Relaxed structures from a DFT study of Ta on Si's site at the C core of the 30° Shockley partial in SiC (F-43m)

They can include metastable forms and reference structures, such as a clean host or a free molecule. Learned potentials proposed many of the starting structures, and made any amorphous part.

The defect in the dipole's cell (C288Si287Ta, charge -1), relaxed in r2SCAN:
576
Lattice="16.4965 -15.1155 0.7512 15.6266 15.1155 -0.6638 0 0 12.3218" pbc="T T T"
C 9.618 7.243 -0.273
Si 20.345 5.351 -0.167
C 20.326 7.229 -0.171
Si 11.412 7.86 -0.189
Si 22.097 7.87 -0.229
C 11.426 9.753 -0.166
C 16.858 2.198 -0.057
Si 13.275 2.825 -0.095
Si 18.62 2.833 -0.081
C 13.229 4.713 -0.144
C 18.577 4.716 -0.124
Si 15.008 5.338 -0.122
C 14.99 7.224 -0.131
Si 16.77 7.85 -0.126
C 16.77 9.733 -0.099
Si 13.221 10.373 -0.104
Si 18.549 10.358 -0.117
C 18.56 12.235 -0.061
Si 11.625 0.305 0.024
C 13.264 12.263 -0.031
Si 15.063 12.899 -0.009
C 9.901 -0.334 0.068
Si 9.96 -2.22 0.196
Si 20.633 -2.187 0.177
C 22.521 -5.332 0.318
C 8.242 -2.926 0.328
C 24.32 -2.759 0.334
Si 8.244 -4.768 0.353
Si 24.315 -4.681 0.388
C 6.465 -5.382 0.453
Si 4.702 -2.252 0.595
Si 26.147 -2.173 0.655
C 4.664 -0.416 0.848
Si 3.028 0.304 0.778
C 31.666 -0.321 0.86
Si 29.919 0.317 0.905
C 3.242 2.208 0.93
C 26.299 -0.286 0.958
Si 5.069 2.833 1.029
Si 26.523 2.895 1.138
C 5.102 4.727 1.078
C 26.547 4.765 1.167
Si 6.914 5.324 1.194
Si 8.712 7.876 1.241
C 8.784 2.166 1.322
C 24.751 2.348 1.257
C 10.531 4.707 1.328
Si 22.998 5.393 1.285
C 22.986 7.259 1.293
Si 10.566 2.809 1.384
Si 21.274 2.848 1.4
C 15.907 4.71 1.426
C 21.239 4.73 1.365
Si 12.318 5.335 1.38
Si 17.68 5.34 1.417
C 12.308 7.228 1.365
C 17.66 7.222 1.409
Si 14.095 7.852 1.407
Si 19.435 7.851 1.382
C 14.105 9.742 1.436
C 19.43 9.727 1.405
C 23.087 -0.309 1.49
Si 19.602 0.321 1.548
C 14.184 2.196 1.467
C 19.519 2.206 1.464
Si 15.953 2.825 1.47
Si 15.892 10.37 1.452
C 15.926 12.259 1.519
Si 17.713 12.899 1.51
C 7.247 -0.432 1.589
C 12.514 -0.322 1.592
C 17.848 -0.318 1.578
Si 8.907 0.271 1.554
Si 14.271 0.31 1.567
Si 24.725 0.53 1.592
C 14.397 -12.902 1.698
Si 16.182 -12.272 1.68
C 16.231 -10.381 1.735
C 14.449 -5.347 1.742
Si 16.222 -4.719 1.732
C 10.846 -2.842 1.748
C 16.176 -2.834 1.678
Si 12.599 -2.206 1.684
Si 17.943 -2.203 1.678
Si 18.02 -9.756 1.75
Si 12.692 -9.735 1.778
C 12.694 -7.856 1.79
C 18.034 -7.864 1.767
Si 14.467 -7.23 1.761
Si 19.822 -7.239 1.804
C 19.813 -5.347 1.78
Si 10.884 -4.721 1.796
Si 21.599 -4.712 1.829
C 21.557 -2.822 1.762
Si 23.333 -2.158 1.785
C 23.419 -7.88 1.921
Si 9.136 -7.234 1.885
C 9.121 -5.364 1.888
Si 7.321 -2.239 1.851
C 25.221 -5.327 1.965
Si 5.58 -4.765 2.02
Si 27.026 -4.725 2.114
C 5.582 -2.913 2.069
C 27.063 -2.832 2.191
Si 28.881 -2.216 2.269
C 2.151 -0.321 2.314
Si 0.42 0.317 2.347
Si 5.735 0.264 2.278
C 29.022 -0.322 2.424
Si 27.292 0.323 2.508
C 5.958 2.169 2.559
C 27.376 2.224 2.647
Si 25.663 5.388 2.727
Si 7.802 2.74 2.79
Si 23.891 2.95 2.825
C 7.811 4.667 2.772
C 23.879 4.801 2.814
Si 9.606 5.319 2.841
C 9.609 7.23 2.809
C 22.165 2.225 2.94
C 13.224 4.707 2.937
Si 20.346 5.351 2.913
C 14.989 7.223 2.949
C 20.327 7.228 2.91
Si 11.404 7.854 2.892
Si 22.099 7.867 2.854
C 11.419 9.751 2.915
Si 22.224 0.333 3.04
C 11.487 2.185 2.961
C 16.86 2.198 3.021
Si 13.267 2.818 2.987
Si 18.621 2.832 2.998
C 18.578 4.715 2.956
Si 15.005 5.336 2.959
Si 16.771 7.852 2.955
C 16.776 9.739 2.982
Si 13.215 10.372 2.978
Si 18.558 10.368 2.963
C 18.586 12.257 3.022
C 15.192 -0.32 3.112
C 20.488 -0.31 3.115
Si 11.578 0.298 3.113
Si 16.945 0.312 3.101
C 13.254 12.263 3.053
Si 15.052 12.898 3.075
C 17.051 -12.901 3.212
Si 18.854 -12.277 3.229
C 13.512 -2.839 3.224
C 18.857 -2.833 3.244
Si 15.27 -2.205 3.203
C 9.803 -0.34 3.183
Si 13.527 -12.265 3.256
C 13.568 -10.376 3.303
C 18.906 -10.382 3.293
Si 15.348 -9.749 3.283
C 15.358 -7.861 3.299
Si 11.804 -7.232 3.339
Si 17.138 -7.235 3.302
C 11.788 -5.356 3.321
C 17.124 -5.347 3.283
Si 13.552 -4.721 3.279
Si 18.903 -4.72 3.302
Si 9.936 -2.215 3.288
Si 20.63 -2.194 3.262
Si 20.703 -9.758 3.355
C 10.034 -7.863 3.398
C 20.722 -7.86 3.362
Si 22.518 -7.238 3.434
C 22.522 -5.328 3.398
Si 8.221 -4.729 3.443
C 8.18 -2.833 3.436
C 24.329 -2.749 3.411
C 6.46 -5.382 3.539
Si 24.318 -4.677 3.467
Si 4.75 -2.236 3.648
Si 26.176 -2.185 3.733
C 4.863 -0.344 3.824
C 31.636 -0.322 3.95
Si 3.104 0.304 3.856
C 26.413 -0.318 4.05
Si 29.895 0.318 3.998
Si 24.771 0.528 3.956
C 3.242 2.204 4.014
Si 5.059 2.817 4.085
Si 26.537 2.901 4.221
C 5.099 4.716 4.152
C 26.553 4.767 4.245
C 24.78 2.342 4.342
Si 6.905 5.317 4.273
Si 8.708 7.872 4.321
C 8.748 2.124 4.412
C 10.519 4.691 4.409
C 21.237 4.728 4.445
Si 22.996 5.39 4.373
C 12.303 7.221 4.445
C 22.987 7.252 4.374
C 14.189 2.195 4.544
C 19.516 2.205 4.543
Si 10.55 2.79 4.465
Si 15.957 2.825 4.548
Si 21.27 2.848 4.483
C 15.908 4.711 4.505
Si 12.311 5.327 4.46
Si 17.681 5.34 4.496
C 17.66 7.222 4.49
Si 14.093 7.849 4.486
Si 19.435 7.85 4.462
C 14.104 9.739 4.514
C 19.429 9.727 4.488
Si 15.892 10.369 4.532
C 12.542 -0.329 4.644
C 23.195 -0.273 4.596
Si 14.288 0.308 4.631
Si 19.591 0.321 4.636
C 15.926 12.258 4.595
Si 17.714 12.897 4.585
C 17.842 -0.318 4.659
C 14.388 -12.901 4.78
Si 16.176 -12.27 4.763
C 16.228 -10.379 4.817
Si 18.017 -9.753 4.833
C 18.033 -7.86 4.849
Si 14.468 -7.231 4.841
C 14.451 -5.348 4.822
Si 16.222 -4.719 4.813
C 10.863 -2.863 4.807
C 16.176 -2.835 4.758
C 21.573 -2.809 4.842
Si 12.612 -2.213 4.752
Si 17.942 -2.203 4.759
Si 8.92 0.249 4.786
Si 12.695 -9.734 4.858
C 12.696 -7.856 4.87
Si 9.141 -7.253 4.949
Si 19.822 -7.234 4.887
C 9.133 -5.393 4.938
C 19.816 -5.341 4.862
Si 10.892 -4.739 4.864
Si 21.604 -4.704 4.91
Si 23.362 -2.14 4.873
C 23.416 -7.884 5.001
C 25.217 -5.33 5.046
Si 5.577 -4.768 5.104
Si 7.337 -2.301 5.083
Si 27.022 -4.728 5.199
C 5.574 -2.905 5.16
C 27.056 -2.835 5.285
Si 28.871 -2.21 5.357
C 2.169 -0.324 5.362
Si 0.429 0.315 5.408
Si 5.701 0.284 5.419
C 28.992 -0.316 5.527
Si 27.242 0.337 5.608
C 5.951 2.176 5.632
C 7.335 -0.496 5.677
C 27.373 2.23 5.734
Si 25.661 5.38 5.806
Si 7.798 2.75 5.875
Si 23.896 2.905 5.894
C 7.809 4.67 5.851
C 23.883 4.774 5.889
Si 9.605 5.319 5.921
C 9.608 7.229 5.888
Si 22.097 7.858 5.932
C 11.506 2.184 6.035
C 22.161 2.225 6.016
C 13.227 4.71 6.016
C 18.577 4.714 6.036
Si 15.007 5.338 6.038
Si 20.345 5.348 5.994
C 14.989 7.224 6.029
C 20.325 7.224 5.989
Si 11.405 7.852 5.972
Si 16.77 7.852 6.035
C 11.421 9.747 5.994
Si 18.551 10.364 6.044
Si 22.257 0.344 6.103
C 16.861 2.198 6.101
Si 13.277 2.823 6.063
Si 18.622 2.832 6.079
C 16.772 9.737 6.062
Si 13.217 10.37 6.057
C 18.567 12.247 6.103
C 13.26 12.26 6.13
C 9.979 -0.369 6.231
C 15.193 -0.32 6.192
C 20.503 -0.304 6.18
Si 11.674 0.295 6.175
Si 16.945 0.312 6.182
Si 15.057 12.898 6.153
C 17.051 -12.903 6.29
Si 13.524 -12.265 6.341
Si 18.852 -12.277 6.31
C 13.514 -2.84 6.303
C 18.858 -2.83 6.323
Si 15.272 -2.205 6.282
Si 20.632 -2.188 6.338
C 13.567 -10.375 6.386
C 18.904 -10.383 6.372
Si 20.703 -9.769 6.433
Si 15.347 -9.748 6.366
C 15.356 -7.86 6.381
C 20.722 -7.868 6.443
Si 11.803 -7.236 6.419
Si 17.137 -7.234 6.384
C 11.788 -5.36 6.401
C 17.123 -5.346 6.364
Si 13.553 -4.722 6.359
Si 18.904 -4.718 6.383
Si 9.994 -2.259 6.358
C 10.033 -7.87 6.476
Si 22.516 -7.242 6.514
C 22.519 -5.332 6.479
Si 8.262 -4.825 6.509
Si 24.314 -4.682 6.549
C 8.281 -3.006 6.492
C 24.319 -2.76 6.495
C 6.469 -5.397 6.613
Si 4.71 -2.233 6.725
Si 26.146 -2.174 6.817
C 4.732 -0.34 6.867
Si 3.041 0.311 6.939
C 31.657 -0.322 7.02
C 26.298 -0.286 7.12
Si 29.913 0.318 7.066
C 3.232 2.207 7.096
Si 5.061 2.804 7.166
C 5.101 4.706 7.237
Si 26.522 2.894 7.3
C 26.546 4.764 7.329
C 7.381 -0.519 7.436
C 24.751 2.347 7.419
Si 6.907 5.315 7.355
Si 22.997 5.386 7.446
Si 8.709 7.872 7.402
C 8.794 2.14 7.471
Si 10.575 2.806 7.538
C 10.531 4.702 7.486
C 21.238 4.727 7.526
Si 12.318 5.334 7.54
C 12.307 7.226 7.525
C 22.988 7.248 7.453
Si 19.437 7.852 7.541
C 14.195 2.198 7.624
C 19.519 2.205 7.624
Si 15.96 2.828 7.629
Si 21.273 2.846 7.561
C 15.911 4.713 7.585
Si 17.683 5.342 7.576
C 17.662 7.224 7.569
Si 14.095 7.852 7.567
C 14.104 9.741 7.596
C 19.434 9.729 7.564
Si 15.891 10.369 7.613
C 12.568 -0.327 7.736
C 17.848 -0.317 7.739
C 23.086 -0.31 7.652
Si 9.023 0.255 7.697
Si 14.304 0.311 7.72
Si 19.602 0.321 7.709
C 15.923 12.258 7.678
Si 17.71 12.896 7.67
Si 16.179 -12.271 7.844
C 16.176 -2.833 7.84
Si 12.625 -2.212 7.839
Si 17.943 -2.202 7.84
Si 24.724 0.529 7.755
C 14.394 -12.901 7.86
C 16.229 -10.38 7.898
Si 18.017 -9.755 7.914
Si 12.691 -9.736 7.94
C 18.032 -7.863 7.93
Si 14.466 -7.23 7.923
C 14.449 -5.346 7.905
C 19.811 -5.347 7.943
Si 16.221 -4.718 7.894
C 10.881 -2.868 7.899
C 21.556 -2.822 7.924
Si 23.332 -2.158 7.946
C 12.693 -7.857 7.953
Si 9.147 -7.268 8.039
Si 19.82 -7.24 7.968
C 9.147 -5.419 8.033
Si 10.899 -4.746 7.951
Si 21.597 -4.712 7.99
Si 7.379 -2.33 7.987
C 23.416 -7.886 8.081
C 25.219 -5.33 8.125
Si 5.585 -4.766 8.171
C 5.598 -2.901 8.204
Si 27.025 -4.727 8.274
Si 5.805 0.229 8.349
C 27.061 -2.834 8.352
Si 28.879 -2.216 8.43
C 2.151 -0.326 8.454
Si 0.422 0.315 8.498
C 29.019 -0.322 8.585
Si 27.29 0.324 8.67
C 6.001 2.135 8.697
C 27.375 2.225 8.81
Si 7.835 2.741 8.943
C 7.82 4.666 8.926
Si 25.663 5.386 8.893
Si 23.891 2.949 8.987
C 23.879 4.799 8.977
Si 9.614 5.323 9
C 9.611 7.232 8.968
Si 22.098 7.865 9.012
C 11.512 2.192 9.113
C 22.165 2.225 9.102
Si 13.282 2.826 9.143
C 13.231 4.713 9.096
C 18.578 4.716 9.116
Si 15.01 5.339 9.118
Si 20.346 5.35 9.074
C 14.992 7.226 9.11
C 20.327 7.228 9.069
Si 11.407 7.856 9.053
Si 16.772 7.853 9.115
C 16.776 9.737 9.141
C 11.42 9.752 9.075
Si 13.216 10.372 9.139
Si 18.557 10.365 9.122
Si 11.651 0.303 9.241
Si 22.223 0.333 9.202
C 16.862 2.199 9.182
Si 18.622 2.833 9.159
C 18.584 12.245 9.176
C 13.254 12.264 9.213
Si 15.053 12.897 9.235
C 9.926 -0.348 9.263
C 15.196 -0.318 9.281
C 20.487 -0.309 9.278
Si 16.948 0.313 9.266
C 17.052 -12.903 9.374
Si 13.526 -12.265 9.419
Si 18.856 -12.28 9.393
Si 15.346 -9.748 9.446
C 17.122 -5.346 9.445
Si 13.553 -4.72 9.445
C 13.515 -2.837 9.392
C 18.855 -2.832 9.407
Si 9.974 -2.234 9.423
Si 15.273 -2.203 9.368
Si 20.629 -2.194 9.424
C 13.566 -10.375 9.466
C 18.905 -10.385 9.456
Si 20.705 -9.771 9.513
C 15.355 -7.86 9.462
C 20.724 -7.869 9.523
Si 11.804 -7.233 9.505
Si 17.136 -7.234 9.464
C 11.789 -5.356 9.49
Si 18.902 -4.719 9.464
C 8.248 -2.939 9.519
C 10.035 -7.868 9.567
Si 22.518 -7.241 9.594
C 22.522 -5.33 9.559
Si 8.25 -4.789 9.57
Si 24.317 -4.677 9.628
C 24.329 -2.749 9.571
C 6.466 -5.383 9.692
Si 4.745 -2.243 9.78
Si 26.176 -2.185 9.894
C 4.827 -0.386 9.861
Si 3.115 0.289 9.993
C 31.641 -0.323 10.106
Si 24.77 0.528 10.119
C 26.413 -0.318 10.212
Si 29.898 0.318 10.157
C 3.259 2.195 10.172
Si 5.082 2.792 10.228
C 5.112 4.7 10.31
Si 26.536 2.903 10.385
C 26.552 4.77 10.412
Si 6.919 5.317 10.431
C 24.78 2.342 10.505
Si 22.995 5.394 10.535
C 22.986 7.257 10.536
Si 8.712 7.875 10.481
C 8.804 2.16 10.555
Si 10.583 2.816 10.618
Si 21.269 2.849 10.645
C 10.538 4.711 10.567
C 21.237 4.73 10.607
Si 12.323 5.338 10.619
C 12.31 7.23 10.605
Si 14.097 7.853 10.647
Si 19.438 7.854 10.622
C 19.434 9.732 10.646
C 14.19 2.199 10.707
C 19.515 2.206 10.705
Si 15.958 2.827 10.71
C 15.91 4.713 10.666
Si 17.683 5.342 10.657
C 17.662 7.224 10.65
C 14.107 9.742 10.675
Si 15.894 10.369 10.692
Si 17.72 12.891 10.742
C 7.498 -0.575 10.829
C 12.534 -0.32 10.818
C 17.84 -0.317 10.825
C 23.195 -0.273 10.758
Si 9.033 0.271 10.776
Si 14.284 0.312 10.801
Si 19.59 0.321 10.799
C 15.929 12.258 10.754
C 14.39 -12.901 10.941
Si 16.178 -12.271 10.924
C 16.174 -2.833 10.924
Si 12.608 -2.205 10.92
Si 17.94 -2.202 10.923
C 16.229 -10.38 10.978
Si 18.018 -9.753 10.993
Si 12.694 -9.732 11.023
C 12.694 -7.853 11.037
C 18.033 -7.861 11.009
Si 14.467 -7.228 11.006
Si 19.823 -7.237 11.046
C 14.448 -5.345 10.988
C 19.816 -5.342 11.022
Si 10.888 -4.728 11.032
Si 16.22 -4.718 10.976
C 10.857 -2.848 10.976
C 21.573 -2.809 11.003
Si 23.362 -2.14 11.034
Si 9.139 -7.245 11.119
C 9.129 -5.382 11.111
Si 21.605 -4.705 11.07
Si 7.399 -2.336 11.097
C 23.419 -7.885 11.159
C 25.219 -5.328 11.206
Si 5.583 -4.753 11.261
C 5.593 -2.877 11.305
Si 27.024 -4.726 11.36
C 27.057 -2.833 11.445
Si 28.874 -2.209 11.518
C 2.177 -0.328 11.512
Si 0.437 0.313 11.563
C 28.997 -0.315 11.687
Ta 5.979 0.228 11.661
Si 27.245 0.337 11.769
C 6.039 2.273 11.83
C 27.375 2.23 11.895
Si 7.873 2.795 12.037
C 7.839 4.701 12.01
Si 25.658 5.39 11.972
Si 23.896 2.909 12.056
C 23.883 4.779 12.051
Si 9.625 5.34 12.081
C 11.503 2.195 12.2
C 22.162 2.227 12.177
C 20.504 -0.303 12.341
Si 16.938 0.312 12.348
Si 22.257 0.345 12.264
C 17.059 -12.904 12.448
Si 15.265 -2.203 12.449
C 15.179 -0.318 12.363
Si 13.525 -12.265 12.502
Si 18.862 -12.28 12.466
C 13.568 -10.376 12.547
C 18.909 -10.385 12.53
Si 15.348 -9.749 12.526
C 15.358 -7.86 12.541
Si 17.138 -7.234 12.544
C 17.124 -5.346 12.525
Si 13.548 -4.717 12.525
Si 18.904 -4.718 12.543
C 13.503 -2.833 12.473
C 18.859 -2.83 12.484
Si 20.708 -9.771 12.591
C 10.027 -7.854 12.648
C 20.725 -7.87 12.599
Si 11.8 -7.227 12.585
C 11.78 -5.348 12.57
Si 22.519 -7.242 12.673
